Simulation summary

compound  system  method  remark  result
O_i in the interfacial region of SiO2 on Si(110)  1.7 Å into the Si from interface 1, bonded to 2 Si at charge 0, bonded to 2 Si at charge -2  HSE06  one site in one model; its rebonding leaves an atom further out short of a bond; its depth differs with its charge; this method missed its lab check  isotropic part of the 29Si hyperfine tensor at the atom with the largest spin, charge state -1 -273.1 MHz
single Si vacancy in the near-interface region of HfSiO4 on (001)-oriented Si  3.1 Å into the Si from interface 1, the upper (001) face of Si against HfSiO4, at a site bonded to 4 Si  HSE06  one site in one model; the defect moves or rebonds away from this site; this method missed its lab check  isotropic part of the 29Si hyperfine tensor at the atom with the largest spin, charge state -1 -149.7 MHz
an O vacancy near the interface of SiO2 on relaxed Si0.5Ge0.5(001)  0.0 Å into the amorphous SiO2 from interface 1, at a site bonded to 2 Si  HSE06  one site in one model; this method missed its lab check  isotropic part of the 29Si hyperfine tensor at the atom with the largest spin, charge state -1 -733.6 MHz
substitutional Si on the C site near the interface of nitrided SiO2 on 4H-SiC(11-20)  5.3 Å into the 4H-SiC from interface 2, at a site bonded to 4 Si  HSE06  one site in one model; this method missed its lab check  isotropic part of the 29Si hyperfine tensor at the atom with the largest spin, charge state +2 -0.5 MHz
H_i in the interfacial region of Si3N4 on Si(001)  0.4 Å into the amorphous Si3N4 from interface 1, bonded to 1 N at charge +1, bonded to 1 Si at charge -1  HSE06  one site in one model; its rebonding leaves an atom further out short of a bond; this method missed its lab check  isotropic part of the 29Si hyperfine tensor at the atom with the largest spin, charge state 0 -276.9 MHz
interstitial H near the interface of Al2SiO5 on GaN(0001)  2.3 Å into the amorphous Al2SiO5 from interface 2, the N face, (000-1), of GaN against Al2SiO5, bonded to 2 O at charge +1, bonded to 1 Al at charge -1  HSE06  one site in one model; the H stays a proton, with its electrons on the stack's own atoms; this method missed its lab check  isotropic part of the 29Si hyperfine tensor at the atom with the largest spin, charge state 0 -456.5 MHz
Ga dangling bond (backed by three N) with the Ga replaced by Ge, near the interface of Si3N4 on the polar faces of Al0.25Ga0.75N  0.6 Å into the Al0.25Ga0.75N from interface 1, the metal face, (0001), of Al0.25Ga0.75N against Si3N4  HSE06  one site in one model; this method missed its lab check  isotropic part of the 29Si hyperfine tensor at the atom with the largest spin, charge state -1 -1380.6 MHz
V_O near the a-SiO2/β-Ga2O3(-201) interface  3.0 Å into the amorphous SiO2 from interface 1, at a site bonded to 2 Si  HSE06  one site in one model; this method missed its lab check  isotropic part of the 29Si hyperfine tensor at the atom with the largest spin, charge state +1 -461.0 MHz
O vacancy close to the SiO2/Si0.25Ge0.75(001) interface, with unstrained Si0.25Ge0.75  1.5 Å into the amorphous SiO2 from interface 1, at a site bonded to 2 Si  HSE06  one site in one model; this method missed its lab check  isotropic part of the 29Si hyperfine tensor at the atom with the largest spin, charge state +1 -275.8 MHz